Computed values

[DFT-PBEsol] NiSi (Pnma), antisite disorder, long-range order parameter 0.90, where 1 is ordered and 0 random: typical Ni–Ni NN distance = 2.60 Å, typical shortest Ni–Si distance for each Ni atom = 2.27 Å, typical Si–Si NN distance = 2.60 Å
[DFT-PBEsol] NiSi₂ (nickel silicide) (#225), random distribution of Si on the Ni sublattice, 12.1 defects per 100 lattice sites, i.e. 36% of the Ni sublattice (remark: the lattice partly rebuilt itself on relaxing; a cell changed shape, which a film might not allow): typical Ni–Ni NN distance = 3.73 Å, typical shortest Ni–Si distance for each Ni atom = 2.30 Å, typical Si–Si NN distance = 2.40 Å
[DFT-PBEsol] Al₃Ni intermetallic (#62), randomly distributed Ni vacancies, 6.2 defects per 100 lattice sites, i.e. 25% of the Ni sublattice: typical Ni–Ni NN distance = 3.72 Å, typical shortest Ni–Al distance for each Ni atom = 2.40 Å, typical Al–Al NN distance = 2.70 Å
[DFT-PBEsol] NiAl (Pm-3m), randomly placed Ni vacancies, 6.1 per 100 lattice sites, or 12% of the Ni sites: typical Ni–Ni NN distance = 2.79 Å, typical shortest Ni–Al distance for each Ni atom = 2.45 Å, typical Al–Al NN distance = 2.78 Å